Calculated properties

Compound & System & Functional & Remark & Reaction threshold energy from thermochemistry at 0 K [eV] \\
\hline
ion-pair production in the gas phase (e + CuCl(NH2) → CuCl⁺ + NH2⁻ + e) & - & r2SCAN-D4//ωB97X-D3(BJ) & not checked against measurements; the double hybrid and the other functionals disagree & 12.11 \\
the gas-phase dissociative ionization e⁻ + 4-NCC6H4NH2 → C7H5N2⁺ (SMILES N#Cc1ccc([NH])cc1) + H + 2 e⁻ & parent molecule: 4-aminobenzonitrile & ωB97M-V//ωB97X-D3(BJ) & - & 12.53 \\
the gas-phase dissociative ionization e⁻ + AlH(OtBu) → Al(OtBu) + H⁺ + 2 e⁻ & - & PBE0-D3(BJ)//ωB97X-D3(BJ) & not checked against measurements & 15.11 \\
SnClBr⁻ + Cl dissociation channel of electron attachment to an isolated SnCl2Br molecule & - & ωB97M-V//ωB97X-D3(BJ) & not checked against measurements & 0.24 \\
gas-phase ion-pair formation e⁻ + Ti(NEtMe)4 → Ti(NEtMe)3⁺ (rearranged) + NEtMe⁻ + e⁻ & - & PBE0-D3(BJ)//ωB97X-D3(BJ) & not checked against measurements & 7.97 \\
gas-phase dissociative electron attachment e⁻ + Zn(OiPr) → Zn + OiPr⁻ & - & r2SCAN-D4//ωB97X-D3(BJ) & not checked against measurements & -0.31 \\
gas-phase electron-impact dissociative ionization Zr(SH)4 + e⁻ → SH⁺ + Zr(SH)3 + 2e⁻ & - & B2GP-PLYP-D3(BJ)//ωB97X-D3(BJ) & not checked against measurements & 14.21 \\
the gas-phase dissociative electron attachment e⁻ + Se(iPr) → Se + iPr⁻ & - & CCSD(T)//ωB97X-D3(BJ) & not checked against measurements & 2.75 \\
gas-phase ion-pair formation e⁻ + ZrCl3(dmp) → ZrCl2(dmp)⁺ + Cl⁻ + e⁻ & dmp: 3-dimethylaminopropyl & ωB97M-V//ωB97X-D3(BJ) & not checked against measurements & 6.97 \\
dipolar dissociation (DD) channel e⁻ + HfCl4(NH3) → Cl⁻ + [HfCl3(NH3)]⁺ + e⁻ (gas phase) & - & r2SCAN-D4//ωB97X-D3(BJ) & not checked against measurements & 7.45 \\
the gas-phase dissociative ionization e⁻ + SiCl2(OMe2) → SiCl(OMe2) + Cl⁺ + 2 e⁻ & - & B2GP-PLYP-D3(BJ)//ωB97X-D3(BJ) & not checked against measurements & 17.27 \\
gas-phase dissociative ionization e⁻ + B(CH2Ph)Cl2 → BCl2⁺ + CH2Ph + 2 e⁻ & - & B2GP-PLYP-D3(BJ)//ωB97X-D3(BJ) & not checked against measurements; spin-contaminated & 11.35 \\